First-principles data

## CTa2 (Fd-3m, no. 227)
MACE-MPA-0 (machine-learned potential) results
E_f: -0.54 eV atom⁻¹
measured: CTa2 (P-3m1): formation enthalpy = -202.92 kJ/mol (298 K)

## Ge4HfSi4Ti2V (C222, no. 21)
r2SCAN results
E_f: -0.37 eV atom⁻¹

## S3Sb4Te3 (Cm, no. 8), freestanding sheet, 1L nanosheet
PET-MAD-S 1.6+D3(BJ) (machine-learned potential) results
E_f: -0.18 eV atom⁻¹

## Ge4TeSe3 (R3m)
LDA results
E_f: -0.19 eV atom⁻¹